First-principles data

compound; space group; case; theory; remark; result
IrAl3; P63/mmc; Na3As-type, (01-10)[2-1-10] shear, other stress components relaxed; DFT (r2SCAN); -; "change in volume when sheared to 1.4% strain 0.0 %; change in volume when sheared to 3.5% strain 0.1 %; change in volume when sheared to 7% strain 0.4 %; change in volume when sheared to 10.5% strain 0.9 %; change in volume when sheared to 14% strain 1.6 %; change in volume when sheared to 17.5% strain 2.4 %"
BH3(a) → BH2(a) + H(a) on the Mo(321) surface with a preadsorbed bromine density of 7.2 atoms/nm²; -; surface cell area 1.11 nm²; optB88-vdW//rev-vdW-DF2; "the same calculation in rev-vdW-DF2 missed its lab check on clean surfaces' barriers; any barrier to entering the layer is left out"; saddle-point energy with respect to the gaseous reactant -2.12 eV
(101) surface of α-cristobalite SiO2 with 4.9 Q³ silanols/nm²; -; "gain peak (mostly the O-H stretch of OH bonded to Si; the higher in wavenumber of 2 such) in the infrared difference spectrum (after less before, reacting groups only, field normal to the surface, 20 cm-1 line width) of the step Zn-O-H* + HfCl4 → Zn-O-HfCl3* + HCl (earlier: ZnMe2 binds at O-H and loses Me as CH4, then H2O replaces the grafted group's Me with OH, releasing CH4), cell area 1.6 nm²"; r²SCAN+rVV10; "such values missed their lab check in r2SCAN+rVV10; the product may have lower forms"; harmonic vibrational frequency 3828 cm^-1
indium gallium oxide (amorphous, 1 In per 5 Ga); -; "O atom (bonded to 3 Ga; 3.87 Å from the defect) at an O vacancy holding one H (charge -1; as H on metal; the missing O was bonded to 3 Ga; nearest metals Ga at 2.0 Å, Ga at 2.2 Å, Ga at 2.2 Å, Ga at 3.4 Å and In at 3.5 Å)"; DFT (r2SCAN); "such values missed their lab check; a learned potential made the glass; it may ionize in a larger cell; metals trap two of the electrons, and in HSE06 such forms are almost never as stable as charge +1"; "NQCC C_Q for ¹⁷O 5.92 MHz; quadrupolar asymmetry parameter η_Q 0.25"